First-principles data

According to r²SCAN+DMFT at 600 K with a fixed double counting, paramagnetic, trigonal MoCr3C2 (molybdenum chromium carbide) in P-3m1 (double counting: fixed, bands: r2scan, kelvin: 600) has a DMFT gap in the paramagnetic phase of 0.0 eV, a ratio of the DMFT effective mass to the band mass of 1.38, a DMFT-calculated electronic heat capacity coefficient per f.u. of 15.2 mJ/(mol K²), a max. long-lived local moment mz (DMFT, PM phase) of 0.35 μ_B and a largest equal-time local moment ⟨m_z²⟩^(1/2) from dynamical mean-field theory (DMFT) of 2.00 μ_B.
At the r²SCAN+DMFT at 600 K with a fixed double counting, paramagnetic level, tetragonal As3Fe4GeLi4 in P4mm (double counting: fixed, bands: r2scan, kelvin: 600) shows a DMFT gap in the paramagnetic phase of 0.0 eV, a max. long-lived local moment mz (DMFT, PM phase) of 1.30 μ_B and a largest equal-time local moment ⟨m_z²⟩^(1/2) from dynamical mean-field theory (DMFT) of 2.16 μ_B.
According to PBEsol+DMFT at 600 K with a fixed double counting, paramagnetic, monoclinic intermetallic FeCo4Al in C2/m has a DMFT gap in the paramagnetic phase of 0.0 eV, a largest equal-time local moment ⟨m_z²⟩^(1/2) from dynamical mean-field theory (DMFT) of 2.65 μ_B and a max. long-lived local moment mz (DMFT, PM phase) of 2.37 μ_B.
According to r²SCAN+DMFT at 600 K with a fixed double counting, paramagnetic, Pd7Te in Fm-3m has a DMFT gap in the paramagnetic phase of 0.0 eV, a ratio of the DMFT effective mass to the band mass of 1.11, a DMFT-calculated electronic heat capacity coefficient per f.u. of 22.2 mJ/(mol K²), a largest equal-time local moment ⟨m_z²⟩^(1/2) from dynamical mean-field theory (DMFT) of 0.63 μ_B and a max. long-lived local moment mz (DMFT, PM phase) of 0.09 μ_B.